RPBE//rev-vdW-DF2 gives N2O* → NO* + N* on Ir(111) precovered with 1.9 hfac nm⁻² (1.61 nm² cell, hfac: hexafluoroacetylacetonate) (remark: not checked against measurements) a reaction energy (each species adsorbed separately) of -1.48 eV.
r2SCAN on HSE06 geometries predicts that a complex of an Al-for-Hf substitution and a W-for-Hf substitution in HZO (space group Pc, #7) (polar orthorhombic phase, Hf and Zr in alternate (001) planes, charge 0, spin 1/2, about C1 symmetry, nucleus: Zr with 7 O at 2.01 to 2.35 Å, 3.46 Å from the atom with the most spin) has a net spin on the atom (in its Voronoi cell) of 0.005 electrons.
HSE06 on r2SCAN+rVV10 geometries gives antimony-doped AlN, hexagonal BN-like polymorph with planarity enforced, 8.33% cation-site doping (stress-free, one quasi-random Al44Sb4N48 cell) (remark: this method missed its lab check) a calculated band gap (counting any defect levels) of 1.3 eV.
hybrid DFT (HSE06) predicts that a Te-for-O substitution in baddeleyite-type hafnium oxide (charge -1, spin 1/2, on the O site with 3 Hf at a mean 2.08 Å, about C1 symmetry, nucleus: O with 4 Hf at 2.10 to 2.27 Å, 2.1 Å from the atom with the most spin) has a principal ¹⁷O hyperfine value (smallest in size) of 6.69 MHz, a principal ¹⁷O hyperfine value (middle in size) of 9.86 MHz, a principal ¹⁷O hyperfine value (largest in size) of -12.2 MHz and a core-polarization part of the isotropic ¹⁷O hyperfine coupling of 2.95 MHz.
ωB97M-V//ωB97X-D3(BJ) gives the gas-phase silylation Sc(Me-amd)Cp2 + Si2H6 → Sc(SiH3)Cp2 + SiH3N(C(CH3)(NCH3))(CH3) (Me-amd: N,N'-dimethylacetamidinate) (remark: not checked against measurements) a reaction enthalpy at 298 K of 126.5 kJ/mol, a Gibbs energy of reaction at 100 °C and 1 bar of 120.0 kJ/mol, a Gibbs energy of reaction at 200 °C and 1 bar of 118.4 kJ/mol, a Gibbs energy of reaction at 300 °C and 1 bar of 116.8 kJ/mol and a Gibbs energy of reaction at 400 °C and 1 bar of 115.2 kJ/mol.
harmonic transition-state theory on optB88-vdW//rev-vdW-DF2 predicts that the reaction H2O2* → 2 OH* on Rh(111) precovered with 3.0 CH2CHCH2 per nm² (1.01 nm² cell) (remark: the same calculation in rev-vdW-DF2 missed its lab check on clean surfaces' barriers) has a log10 of the forward rate constant in s⁻¹ (200 °C) of 13.0, a log10 of the forward rate constant in s⁻¹ (300 °C) of 13.1, a log10 of the forward rate constant in s⁻¹ (400 °C) of 13.1 and a log10 of the backward rate constant in s⁻¹ (300 °C, per site at unit coverages) of -10.2.
DFT (r2SCAN) predicts that a free-standing 0.43 nm diameter [001] nanowire of TiSi2 (space group Fddd) (with a the shortest axis and c the longest, 9 atoms per repeat, as Ti3Si6) (remark: partly reconstructed from the ideal cut; magnetic here, unlike the bulk, perhaps spuriously; another spin state competes) has a largest atomic magnetic moment of 0.82 μB, a lowest atomic magnetic moment (negative if opposed to the largest) of -0.04 μB and a net sum of the atomic magnetic moments (per 9-atom cell) of 1.66 μB.
hybrid DFT (HSE06) gives substitutional Sn at the Si site near the interface between SiO2 and the polar faces of 4H-SiC (1.2 Å into the amorphous SiO2 from interface 2, the C face, (000-1), of 4H-SiC against SiO2, at a site bonded to 1 C + 3 O) (remark: one site in one model; its depth differs with its charge) a net spin moment (charge state -2) of 0.00 μB, a length of the Sn atom's shortest bond, to O (charge state -2) of 2.001 Å and an intrinsic atomic orbital (IAO) charge of the Sn atom (charge state -2) of 0.93 e.
TASK on r2SCAN geometries gives cubic ZnS (F-43m) with a 1.56% I fraction on the S sublattice (4.0×10²⁰ cm⁻³) (periodic array of neutral dopants, at the undoped r2SCAN lattice, no spin-orbit coupling) (remark: not checked against measurements) a dopant scattering potential for electrons (rms matrix element times cell volume, between states 0.51 Å⁻¹ apart and 0.81 eV from the band edge) of 92 eV Å³.
HSE06 on r2SCAN geometries gives an In atom (bonded to 6 O at 2.18 to 2.28 Å) in amorphous In-Ga-Zn oxide (In:Ga:Zn = 1:2:1) (defect-free, quenched sample 6) (remark: such values missed their lab check, which had only other elements; a learned potential made the glass) a quadrupole coupling C_Q of ¹¹⁵In of 159 MHz.
rev-vdW-DF2 predicts that an isolated Y adatom on the bare TiN(100) surface (remark: the same calculation in r2SCAN+rVV10 missed its lab check on metal adatoms; the program warned about an electronic state) has an adsorption energy from the free atom (negative if bound) of -2.925 eV.
r2SCAN+rVV10 predicts that the reaction SiH3CH3(g) → SiH2CH3* + H* (dissociative adsorption) at the two atoms of one dimer (bare Si and bare Si) on 3C-SiC(001)-2×1 with the rest of the surface covered by H (1.52 nm² cell) has a Si-Si distance at the transition state (a bond that the reaction forms) of 3.09 Å, a H-Si distance at the transition state (a bond that the reaction forms) of 1.57 Å, a Si-H distance at the transition state (a bond that the reaction breaks) of 1.84 Å and a lower bound on the transition state's imaginary frequency of 264 cm-1.